Q: What does r²SCAN linear response give for tetragonal BiCoO3 (P4mm)?
A: The linear-response Curie–Weiss temperature ΘCW is -782 K.